[HSE06 ΔSCF on r2SCAN+rVV10 geometries] bare monoclinic ZrO2(-111), C atom (bonded to 3 H and S) of intact adsorbed MeSH, coverage 0.75 per nm² (remark: not checked against measurements; at best metastable, as a reacted form is lower): core-level C 1s binding-energy shift (relative to C bonded to 3 H and S in gaseous MeSH) = -0.67 eV